DFT results

[HSE06 hybrid DFT] LiSi2P3 (Cmc21): theoretical lowest direct bandgap = 2.37 eV
[r2SCAN with the gap of HSE06, with independent particles] ordered RaHf0.75Ti0.25O3 (P4/mmm, tetragonal): imaginary refractive index k of the film at 532 nm = 0.00, film n at 532 nm = 2.17
[perturbation theory (r2SCAN)] ordered GaSb0.25As0.75 (P-43m, cubic): electronic dielectric constant supplied to AMSET = 13.0
[r2SCAN meta-GGA] Ru2BaGe2 (Fddd, orthorhombic), (101) surface: WF = 3.74 eV
[r2SCAN meta-GGA] Ba3NF3 (Pm-3m, cubic): theoretical density = 4.77 g/cm³, signed distance to the hull of all other phases (positive above) = 131 meV/atom, cohesive energy per atom = 4.70 eV per atom
[r2SCAN0] Al2Y4O9 (P21/c, monoclinic): ε∞ = 3.16, min. optical phonon freq. (Γ point) = 77 1/cm, highest zone-centre phonon wavenumber with the longitudinal-optical (LO) correction = 944 1/cm
[r2SCAN, from the optical spectrum] Ir5V (Cmmm, orthorhombic): Drude plasma frequency = 5.89 eV
[r2SCAN+rVV10] AlYO3 (Pnma, orthorhombic), (001) surface: surface energy σ = 2.05 J/m²
[r2SCAN meta-GGA] Ga7Cu2Ir (P4/mnc, tetragonal): volume = 15.4 Å3/atom
[Boltzmann equation in PET-OMat, on a structure that the potential relaxed and DFT didn't] NdMnO4 (I41/amd), temperature: 300 (remark: without scattering by spins): isotropic average of the lattice thermal conductivity κl at 300 K from MLP-based BTE calculations = 6.79 W m-1 K-1, κph at 300 K along the most thermally conductive direction, from the BTE using a machine learning potential (MLP) = 9.27 W m-1 K-1, smallest eigenvalue of κ_lat (ML potential, phonon BTE, T = 300 K) = 5.55 W m-1 K-1, MLIP-based Boltzmann-transport lattice thermal conductivity anisotropy (highest/lowest direction) at 300 K = 1.67, isotopically pure mean κL at 300 K (MLIP, BTE) = 6.84 W m-1 K-1, a-axis lattice thermal conductivity at 300 K (BTE, machine-learned potential) = 5.55 W m-1 K-1
[the Bethe-Salpeter equation (on r2SCAN's bands)] CaUO8Se2 (P-1, triclinic): BSE-calculated electron–hole binding energy of the lowest-lying spin-singlet exciton = 1.568 eV, E(S1) − E(T1) = 925.0 meV, oscillator strength of the first bright exciton along its strongest polarization direction = 0.4 per nm³, total oscillator strength f_tot of the first bright exciton = 0.13 per nm³, energy difference ΔE between the first non-dark singlet state and the lowest singlet state = 585 meV, first bright exciton energy above S1 = 585 meV
[r2SCAN meta-GGA] Y2ON (R-3m): transparency bandwidth above the lowest plasmon energy = 1.12 eV, hyperbolic bandwidth = 0.00 eV, C* = 65, CIE 1976 lightness (L*) = 90, a* (+ red, − green) = -13, b* = 63